DFT results

(10-10) K2HfH6 surface in #189, 16.3 Å thick; WC (remark: doubtful: it includes the strain energy of another functional's geometry); E_surf 0.4 J/m^2
Na4LiI5 in Immm, (010) surface, 12.7 Å film; DFT-r2SCAN; E_surf 0.1 J/m^2
(0001) MnIr2Al4 surface in #166, 13.4 Å thick; DFT-HSE06 (remark: doubtful: it includes the strain energy of another functional's geometry); E_surf 1.8 J/m^2
(10-10) Ta2W9Mo surface in #164, 3.9 Å thick; DFT-PBEsol; E_surf 3.6 J/m^2
ScAl2Si in I-4m2, (100) surface, 9.7 Å film; HISS (remark: doubtful: it includes the strain energy of another functional's geometry); E_surf 1.3 J/m^2
(11-20) CoNi3Cu3 surface in #160, 4.9 Å thick; DFT-r2SCAN; E_surf 2.2 J/m^2
BaTlSb in P63mc, (10-10) surface, 12.6 Å film; DFT-HSE06; E_surf 0.6 J/m^2
(100) Ga2BAs2Sb surface in #44, 5.8 Å thick; PET-MAD-S 1.6 (machine-learned potential); E_surf 0.8 J/m^2